Calculated properties

Si$_{0.5}$Ge$_{0.5}$(100)-(2×1):Cl surface with one Cl bonded to each dimer atom, one impact of a neutral 25 eV Ar atom, incident along the normal, aimed at a point 0.1 Å from the highest atom, which is Cl, on a line that passes 0.10 Å from Cl 2.0 Å above the top and 0.75 Å from Ge at the top, slab at 0 K by r²SCAN (remark: not checked against measurements; one trajectory, not a mean) => permanent energy change of the relaxed substrate and any sputtered or scattered species at rest, referenced to the unbombarded substrate and free projectile 6.37 eV
amorphous Zr$_{2}$Al$_{2}$O$_{7}$ with one added Cu atom, charge -1, mean over cells' lowest sites by r²SCAN (remark: this method missed its lab check; a learned potential made the glass; charge or spin leaves the guest in some cells) => nearest-neighbor distance of Cu 1.91 Å
bare TiSi$_{2}$ (001) substrate (C54 phase), surface Ti atom (bonded to 8 Si, and to F of the adsorbate; 0.1 Å above the adsorbate-free surface's top heavy atom; one of 3 alike) beside reacted ClF3 (split into Cl (on Ti) and 3 × F (on Ti)), coverage 0.64 per nm² by r²SCAN+rVV10 (remark: the thin slab distorts; the surface is metastable, as it has a lower form; other products may be lower) => minimum bond distance r$_{min}$(Ti–Si) 2.61 Å, d$_{max}$(Ti–Si) 2.89 Å, surface–adsorbate Ti–F bond length 1.79 Å
gas-phase reaction ZnCl(hfac) → ZnCl + hfac, hfac: hexafluoroacetylacetonato by r²SCAN-D4//PBE0-D3(BJ) (remark: not checked against measurements) => DH_298 (bond dissociation enthalpy) 407.7 kJ mol⁻¹